ruthenium (0001) surface, bare before adsorption, with 15.9 × 10¹⁴ Cl atoms/cm² adsorbed, removal of one surface atom as RuCl4(g), 0.76 nm² slab cell | r2SCAN+rVV10 (remark: not checked against measurements; a rebuilt layer, which a real surface needn't reach; an upper bound) | removal energy (at the easiest site found, with any ligands taken from the surface) 1.65 eV
amorphous Al2O3 on SnO(001), Al atom (bonded to 6 O at 1.83 to 1.99 Å; 2.6 Å into the amorphous Al2O3 from the interface) in a stack | r2SCAN ΔSCF on HSE06+D3(BJ) geometries (remark: atoms' shifts narrowly missed their lab check; one small model of the interface; the frozen core made Al's shifts 12% off in test molecules) | core-level Al 2p binding-energy shift (relative to the mean line inside the amorphous Al2O3) -0.45 eV
aqueous cleavage of the Sn-O bond of Sn(CH3)(OH)2-OSn(OH)2CH3 (a cluster model of a tin-oxo resist) by H2PO4⁻, microsolvated by 3 extra waters, 1 mol/L etchant, metal binds the entering ligand first | r2SCAN-D4/SMD//B3LYP-D4 (remark: this method missed its lab check; in ωB97M-V/SMD it lies below a neighboring minimum, so is no barrier from that side; includes the metal's uptake of water; the metal may hold too few waters; forms with a further bridge, which can be much lower, were left out) | Gibbs energy of the second transition state relative to the separated reactants (H transfer, 25 °C) -53.6 kJ/mol
unsupported (-201) thin film of β-phase (C2/m) Ga2O3 with a thickness of 6 cation layers, indexed on a 12.2 × 3.0 × 5.8 Å cell, 2×1 cell, with 2 × (O replaced by NH) on each face per 45 Å² cell | r2SCAN+rVV10 (remark: not checked against measurements) | surface energy (mean of both faces, relative to the crystal and free NH3 and H2O at 0 K) 1.61 J/m² | energy relative to the bulk β (C2/m) phase and free NH3 and H2O at 0 K 375.5 meV per cation | energy change from the bare film (per O replaced by NH, taking up NH3 and giving off H2O, negative if favorable) 0.446 eV
the gas-phase dissociative ionization e⁻ + TaMe → Ta + CH3⁺ + 2 e⁻ | ωB97M-V//ωB97X-D3(BJ) (remark: not checked against measurements; an atom's spin-orbit lowering may be too small) | thermochemical threshold energy at 0 K 12.21 eV
SiH3⁻ formation from gaseous Mg(SiH3)Cl by electron-induced ion-pair dissociation, leaving MgCl⁺ | r2SCAN-D4//ωB97X-D3(BJ) (remark: not checked against measurements) | thermochemical threshold energy at 0 K 8.84 eV
clean molybdenum (110) surface, reaction Et2S → C4H9S* + H* (by C-H scission; Et2S = diethyl sulfide), in-plane cell area 1.12 nm² | r2SCAN+rVV10 | C-H distance at the transition state (a bond that the reaction breaks) 1.44 Å | lower bound on the transition state's imaginary frequency 1047 cm-1 | zero-point correction to the transition-state energy (relative to the separated reactants) -0.18 eV
Si0.5Ge0.5(100)-(2×1):Cl (1 Cl per dimer atom), reaction Cl* + SiH2Cl2 → H* + SiHCl3, in-plane cell area 1.22 nm² | rev-vdW-DF2//r2SCAN+rVV10 (remark: not checked against measurements; one random arrangement of the alloy) | reaction energy (from the separated reactants to the adsorbed products) -0.53 eV | reaction energy (from the separated reactants to the separated products) -0.25 eV | desorption energy of the gaseous product 0.28 eV
reaction Cu(acac)* → Cu* + acac* on Cu(111), acac: acetylacetonate | rev-vdW-DF2 (remark: this method puts whole depositions too far uphill) | reaction energy (each species adsorbed separately) 0.56 eV
wurtzite GaN [No. 186], Na incorporated on the Ga sublattice, charge +1, spin 3/2, about C3v symmetry, nucleus: N with 3 Ga at 1.90 to 1.91 Å and 1 Na at 2.22 Å, 3.55 Å from the atom with the most spin | HSE06 | principal ¹⁴N hyperfine value (smallest in size) 1.58 MHz | principal ¹⁴N hyperfine value (middle in size) 1.58 MHz | principal ¹⁴N hyperfine value (largest in size) 13.0 MHz | core-polarization part of the isotropic ¹⁴N hyperfine coupling -4.14 MHz
formation of Mo(N(CH3)2)F5 and Al(N(CH3)2)2F from MoF6 and Al(N(CH3)2)3 via gas-phase ligand exchange | transition-state theory with Eckart tunneling on PW6B95-D3(BJ)//ωB97X-D3(BJ) (remark: not checked against measurements; overstated, as the saddle lies below the reactants) | log10 of the rate constant in cm³ molecule⁻¹ s⁻¹ (100 °C, high-pressure limit) -10.4 | log10 of the rate constant in cm³ molecule⁻¹ s⁻¹ (200 °C, high-pressure limit) -11.2 | log10 of the rate constant in cm³ molecule⁻¹ s⁻¹ (300 °C, high-pressure limit) -11.7 | log10 of the rate constant in cm³ molecule⁻¹ s⁻¹ (400 °C, high-pressure limit) -12.1
reduced-density amorphous InGaZnO4 (ρ = 4.75 g cm⁻³), Ga atom (bonded to 4 O; 3.39 Å from the defect) at an O vacancy holding two H (charge 0; as two H on metals; the missing O was bonded to 1 Ga and 2 Zn; nearest metals Ga at 1.8 Å, Zn at 2.0 Å, Zn at 2.8 Å, In at 2.9 Å and Ga at 3.7 Å) | r2SCAN (remark: not checked against measurements; a learned potential made the glass; with the core hole its sign may differ) | initial-state Ga 1s binding-energy shift (relative to its element's mean in the defect-free film) 0.38 eV | initial-state Ga 1s binding-energy shift (relative to the same atom without the defect) -0.28 eV
Si(100)(2×1) with two F atoms per dimer (one on each Si), etch step (*Si)SiF3 + Cl2(g) → *SiCl + SiClF3(g) (Cl2 breaking the last Si-Si back bond; once the site has reacted with 2 F2), A_cell = 1.18 nm² | HSE06-D3(BJ)//r2SCAN+rVV10 (remark: not checked against measurements; may include the relief of strain in an etched pit) | reaction energy (from the separated reactants to the separated products) -3.08 eV
ZrF4 in amorphous form, reaction Zr* + 4 F* + 2 Hacac(g) → Zr vacancy + ZrF2(acac)2(g) + 2 HF(g) at a top Zr atom (originally bonded to 6 F), 1.39 nm² slab cell | HSE06-D3(BJ)//r2SCAN+rVV10 (remark: r2SCAN+rVV10 missed its lab check on which materials etch; one site of one small amorphous model) | overall reaction energy per atom removed 2.31 eV
amorphous SiO2 with 4.1 OH per nm², carrying the product of O-H* + Mo(cht)(CO)3 → O-Mo(CO)3(cht·H)*, reaction Mo(CO)3(cht·H)* + H2 → MoH(CO)3* + cht·H2, 10 Pa gas pressure, 1.45 nm² cell | transition-state theory on r2SCAN+rVV10 (remark: not checked against measurements; one patch of a glass that a learned potential made; the slab has a lower form) | log10 of the rate constant of desorption of the gaseous product in s⁻¹ (250 °C) 8.5 | log10 of the reaction probability per collision (250 °C) -13.2
substitutional S on the Sc site at the Σ5 (310)[001] symmetric tilt grain boundary in L1₂-ordered Al3Sc, area per solute atom of 1.06 nm² | r2SCAN (remark: not checked against measurements) | Rice-Wang change in the work of separation per solute atom (negative if embrittling) (solute at its most stable site on either fracture surface) -2.04 eV | change in the work of separation per area (solute at its most stable site on either fracture surface) -0.31 J/m² | free-surface segregation energy from a substitutional site in bulk Al3Sc (negative if bound) (solute at its most stable site on either fracture surface) -3.78 eV